Computed values

* CCC on Si-terminated tetragonal MoSi2(112): rev-vdW-DF2 (remark: the surface itself rearranges) shortest adsorbate-to-substrate C–Si bond distance 1.78 Å, shortest adsorbate-to-substrate C–Mo bond distance 2.33 Å, longest C–C bond in the adsorbed species 1.36 Å
* CH3CHCH* on Ni/Si-terminated NiSi(111): rev-vdW-DF2 shortest adsorbate-to-substrate C–Si bond distance 1.93 Å, C-H bond length of the adsorbed species 1.10 Å, longest C–C bond in the adsorbed species 1.55 Å